* Cd2SeTe (P4/mmm): r²SCAN ρ_calc 6.974 g/cm³, mean nearest-neighbour (NN) spacing 2.949 Å, lattice parameter a 4.170 Å, cell parameter along the c axis 5.908 Å, avg. NN distance at the Cd site (6 neighbors) 2.950 Å
* half-Heusler CoNbSb: GGA-PBE lowest zone-center optical phonon frequency (negative if imaginary) 186.8 cm⁻¹
* ZrHfAl₄C₅ (R3m), -1% biaxial strain parallel to (0001): GGA-PBEsol lattice parameter a 3.288 Å, cell parameter along the c axis 40.94 Å, ρ_calc 5.689 g/cm³, mean nearest-neighbour (NN) spacing 2.068 Å, shortest Hf–neighbor distance in the first coordination shell 2.308 Å, maximum distance from Hf to its first-shell neighbors 2.339 Å
* InSc₃YN₅ (Cm): GGA-PBEsol lattice parameter a 10.69 Å, b-axis length 3.254 Å, cell parameter along the c axis 7.963 Å, ρ_calc 5.601 g/cm³, mean nearest-neighbour (NN) spacing 2.228 Å, conventional-cell β 119.0 deg
* AlInO3 (R-3c), -1% biaxial strain in the (0001) plane: MACE-MPA-0 (machine-learned potential) mean atomic volume 10.1 Å³/atom
* PbTiCa₂O₆ (Fm3̄m): WC theoretical energy gap 1.85 eV
* AgZr₂ (I4/mmm): GGA-PBEsol density of states within about 0.2 eV of the Fermi energy 0.639 states/eV per atom, Fermi-surface average of vF 4.195 10⁵ m/s
* Ga₂In₂SSe₃, two-dimensional (2D) nanosheet, biaxially strained in plane by -1.5%: HSE06@PBE (remark: doubtful) EA 3.69 eV
* ordered Hf₀.₇₅Zr₀.₂₅O₂ (Amm2), +1% uniaxial strain parallel to [001]: PET-OMAD-S (machine-learned potential) mean atomic volume 11.0 Å³/atom
* Al4PAs3 (Cm), on the lattice of Ga4PAs3: r²SCAN (remark: doubtful) average electron effective mass 0.36 m_e
* SbSI (P21/m): HSE06@PBE theoretical energy gap 2.01 eV; vs experiment: SbSI (phase not stated): optical gap = 1.95 eV (single crystal, light polarized perpendicular to spontaneous polarization, optical absorption)
* InAl₂Sc₃N₆ (C2/m): DFT-LDA (remark: doubtful: it includes the strain energy of another functional's geometry) enthalpy of formation -1.61 eV/atom
* MnFe2 (C2/m), -2.25% uniaxial strain along [100]: MEAM (force field) mean atomic volume 11.9 Å³/atom
* NbWMo2S8 (Pmm2), -3% biaxial strain in the (010) plane, other dimensions held: PBE+D3(BJ) density of states within about 0.4 eV of the Fermi energy 0.242 states/eV per atom, strain energy 29.50 meV per atom, mean in-plane stress (negative in compression) -9.457 GPa
* ordered W₀.₇₅Mo₀.₂₅Te₂ (P6̄m2): r²SCAN+rVV10 ρ_calc 8.985 g/cm³, mean nearest-neighbour (NN) spacing 2.722 Å, lattice parameter a 3.540 Å, cell parameter along the c axis 28.41 Å, avg. NN distance at the Te site (3 neighbors) 2.722 Å
* PbNa (P4/mmm): GGA-PBE (remark: without LO-TO splitting) maximum zone-center phonon frequency (no LO-TO splitting) 144 cm⁻¹
* CaMnAsBi (I4/mmm), +4.5% biaxial strain in the (001) plane, other dimensions held: GGA-PBEsol theoretical energy gap 0.00 eV
* ordered Si₀.₅Ge₀.₂₅Sn₀.₂₅ (Pmma), -0.8% uniaxial strain parallel to [100]: SevenNet-0 (machine-learned potential) strain energy 0.280 meV per atom, uniaxial stress σ (positive in tension) -0.460 GPa
* AgNaCl₂ (R3m): PET-OMat-S+D3(BJ) (machine-learned potential) mean atomic volume 27.3 Å³/atom
* InAuNi (P6₃/mmc), at the lattice parameters of NiCoIn: GGA-PBE net magnetic moment μ 0.00 μB per atom
* InGaO3 (R-3), -0.5% biaxial strain in the (0001) plane: r²SCAN reciprocal of the direction-averaged inverse hole effective mass 1.755 m_e, strain energy 0.769 meV per atom, mean in-plane stress (negative in compression) -1.999 GPa
* AuNa₃O₃ (P4₂/mnm): SevenNet-l3i5 (machine-learned potential) enthalpy of formation -1.08 eV/atom
* Ga3AlAs4 (Cm): GGA-PBEsol theoretical minimum direct band gap 0.696 eV; vs experiment: Ga0.75Al0.25As (alloy, F-43m): band gap = 1.81 eV (film, 300 K, direct, reflectivity)
* ordered Sn₀.₂₅Si₀.₇₅O₂ (Immm): GGA-PBEsol reciprocal of the direction-averaged inverse hole effective mass 1.362 m_e, VRH shear modulus G 148.8 GPa, aggregate Young's modulus Y (VRH) 373.8 GPa, νH 0.256, vL (polycrystal) 9.402 km s⁻¹
* MgTe₃ (P4̄2₁m): DFT-LDA average electron effective mass 0.15 m_e
* Pd₅NiGe₂Si (Pm): MACE-MPA-0 (machine-learned potential) mean atomic volume 14.9 Å³/atom
* SnGe2S3 (P3m1): SevenNet-l3i5 (machine-learned potential) (remark: doubtful: it relaxed to a cell whose proportions differ from the given one's by over 8%; without LO-TO splitting) maximum zone-center phonon frequency (no LO-TO splitting) 281 cm⁻¹
* Ni₃Co₃FeMn (R3̄m), +0.8% biaxial strain parallel to (0001): r²SCAN net magnetic moment μ 1.68 μB per atom
* MoW₂N₃ (P3m1), +1% biaxial strain parallel to (0001): PET-MAD-S 1.6 (machine-learned potential) mean atomic volume 12.0 Å³/atom
* Mn₂K₂Rb₂O₅ (P2₁/c): PBE+U lattice parameter a 6.685 Å, b-axis length 6.392 Å, cell parameter along the c axis 10.06 Å, conventional-cell β 100.4 deg
* Pb2GeSe3 (P-3m1): GGA-PBE mean atomic volume 27.4 Å³/atom
* AlInYN₃ (P2₁), +1.2% shear, axes [100] and [010]: GGA-PBE average electron effective mass 0.39 m_e